Calculated properties

Cu2ZnSiTe2Se2 (C2), Bi on Si's site / r2SCAN, against HSE06's band edges / defect's acceptor level, above the valence-band top: 0.79 eV / defect's deepest level, from the nearer band edge: 0.56 eV / peak of the defect's emission: 0.71 eV / defect's classical barrier to capture: 1.59 eV
Ga3AlP4 (P-43m), Mg on Al's site / a hydrogen-like model (on r2SCAN's band mass) (remark: a hydrogen-like estimate) / defect's acceptor level, above the valence-band top: 0.08 eV / defect's deepest level, from the nearer band edge: 0.08 eV
HgZn3O4 (Pmn21), Ag on Zn's site / r2SCAN, against HSE06's band edges / defect's acceptor level, above the valence-band top: 1.22 eV
BaGa(BO3)F2 (P6_3/m), Mg-on-Ga substitution / r2SCAN, against HSE06's band edges / defect's acceptor level, above the valence-band top: 2.06 eV / defect's deepest level, from the nearer band edge: 2.06 eV / peak of the defect's emission: 3.61 eV / defect's classical barrier to capture: 2.12 eV
Hf(CN2)2 (Pbcn), La on Hf's site / r2SCAN, against HSE06's band edges / defect's acceptor level, above the valence-band top: 0.73 eV / defect's deepest level, from the nearer band edge: 0.73 eV / peak of the defect's emission: 2.40 eV / defect's classical barrier to capture: 1.97 eV
CdInPS (R3m), N-on-S substitution / a hydrogen-like model (on r2SCAN+rVV10's band mass) (remark: a hydrogen-like estimate) / defect's acceptor level, above the valence-band top: 0.06 eV / defect's deepest level, from the nearer band edge: 0.06 eV
ZnInAsSe (R3m), P-on-Se substitution / a hydrogen-like model (on r2SCAN+rVV10's band mass) (remark: a hydrogen-like estimate) / defect's acceptor level, above the valence-band top: 0.04 eV / defect's deepest level, from the nearer band edge: 0.04 eV
eulytine (bismuth orthosilicate), interstitial Cl atom / r2SCAN, against HSE06's band edges / defect's acceptor level, above the valence-band top: 1.13 eV / defect's deepest level, from the nearer band edge: 1.13 eV
Cd4TeSe3 (Pmm2), C-on-Te substitution / r2SCAN+rVV10, against HSE06's band edges / defect's acceptor level, above the valence-band top: 0.29 eV / defect's deepest level, from the nearer band edge: 0.29 eV / peak of the defect's emission: 0.69 eV / defect's classical barrier to capture: 0.38 eV
Cd5Se4S (P3m1), Cu-on-Cd substitution / r2SCAN+rVV10, against HSE06's band edges / defect's acceptor level, above the valence-band top: 1.00 eV / defect's deepest level, from the nearer band edge: 0.57 eV
Zn2WO4 (C2/c), Cu-on-Zn substitution / r2SCAN, against HSE06's band edges / defect's acceptor level, above the valence-band top: 0.26 eV / defect's deepest level, from the nearer band edge: 0.26 eV / peak of the defect's emission: 1.33 eV / defect's classical barrier to capture: 1.55 eV
Hg2BeTe3 (Cmc2_1), Bi-on-Te substitution / r2SCAN+rVV10, against HSE06's band edges / defect's acceptor level, above the valence-band top: 0.08 eV / defect's deepest level, from the nearer band edge: 0.08 eV
CdZn4Se4S (Imm2), Sb on S's site / r2SCAN, against HSE06's band edges / defect's acceptor level, above the valence-band top: 1.15 eV / defect's deepest level, from the nearer band edge: 1.15 eV
Al17O21N3 (P1), Zn-on-Al substitution / r2SCAN, against HSE06's band edges / defect's acceptor level, above the valence-band top: 1.32 eV / defect's deepest level, from the nearer band edge: 1.32 eV / peak of the defect's emission: 3.17 eV / defect's classical barrier to capture: 1.81 eV
In7AlSb8 (F-43m), Ni-on-Al substitution / r2SCAN+rVV10, against HSE06's band edges / defect's acceptor level, above the valence-band top: 0.11 eV / defect's deepest level, from the nearer band edge: 0.11 eV
M'-YTaO4 (P2/c), Sn on Ta's site / r2SCAN, against HSE06's band edges / defect's acceptor level, above the valence-band top: 1.30 eV / defect's deepest level, from the nearer band edge: 1.30 eV
Zn2TeSe (R3m), Cu-on-Zn substitution / r2SCAN+rVV10, against HSE06's band edges / defect's acceptor level, above the valence-band top: 0.37 eV / defect's deepest level, from the nearer band edge: 0.37 eV
Li5TaO5 (C2/m), Zr-on-Ta substitution / r2SCAN, against HSE06's band edges / defect's acceptor level, above the valence-band top: 1.40 eV / defect's deepest level, from the nearer band edge: 1.40 eV
MgCdGe2P4 (I-4), N on P's site / r2SCAN, against HSE06's band edges / defect's acceptor level, above the valence-band top: 2.13 eV / defect's deepest level, from the nearer band edge: 0.05 eV
Mg8ZnN6 (P63/mcm), Na on Zn's site / r2SCAN, against HSE06's band edges / defect's acceptor level, above the valence-band top: 0.96 eV / defect's deepest level, from the nearer band edge: 0.96 eV
Mg2CdSeS2 (Cmc2_1), Ag-on-Mg substitution / r2SCAN+rVV10, against HSE06's band edges / defect's acceptor level, above the valence-band top: 1.50 eV
Cu3PSe2S2 (Pmn2_1), Pd-on-Cu substitution / r2SCAN, against HSE06's band edges / defect's acceptor level, above the valence-band top: 0.92 eV / defect's deepest level, from the nearer band edge: 0.66 eV
CF-type calcium monoaluminate, Ca antisite on the Al site / r2SCAN, against HSE06's band edges / defect's acceptor level, above the valence-band top: 1.38 eV / defect's deepest level, from the nearer band edge: 1.38 eV
GaGeO3 (P-31m), Ga antisite on the Ge site / r2SCAN, against HSE06's band edges / defect's acceptor level, above the valence-band top: 1.27 eV / defect's deepest level, from the nearer band edge: 1.27 eV / peak of the defect's emission: 1.60 eV / defect's classical barrier to capture: 0.61 eV
Al2GeTe (I-42d), As on Te's site / a hydrogen-like model (on r2SCAN's band mass) (remark: a hydrogen-like estimate) / defect's acceptor level, above the valence-band top: 0.04 eV / defect's deepest level, from the nearer band edge: 0.04 eV
alpha-dibismuth trimolybdenum dodecaoxide, Ca-on-Bi substitution / r2SCAN, against HSE06's band edges / defect's acceptor level, above the valence-band top: 0.48 eV
ZnTe (P6422), interstitial N / a hydrogen-like model (on r2SCAN+rVV10's band mass) (remark: a hydrogen-like estimate) / defect's acceptor level, above the valence-band top: 0.02 eV / defect's deepest level, from the nearer band edge: 0.02 eV
Mg2Cd3TeS4 (I-4m2), As on Te's site / r2SCAN+rVV10, against HSE06's band edges / defect's acceptor level, above the valence-band top: 0.88 eV / defect's deepest level, from the nearer band edge: 0.88 eV
Ba3SrTi4O12 (I4mm), Zn on Ti's site / r2SCAN, against HSE06's band edges / defect's acceptor level, above the valence-band top: 0.22 eV / defect's deepest level, from the nearer band edge: 0.36 eV
SnGe3Te4 (R3m), interstitial Cl atom / a hydrogen-like model (on r2SCAN+rVV10's band mass) (remark: a hydrogen-like estimate) / defect's acceptor level, above the valence-band top: 0.00 eV / defect's deepest level, from the nearer band edge: 0.00 eV
Sr6Si2O (P2_1/c), interstitial Zn atom / r2SCAN, against HSE06's band edges / defect's acceptor level, above the valence-band top: 0.10 eV
CdZnSi2As4 (I-4), Ag-on-Cd substitution / r2SCAN, against HSE06's band edges / defect's acceptor level, above the valence-band top: 0.37 eV / defect's deepest level, from the nearer band edge: 0.37 eV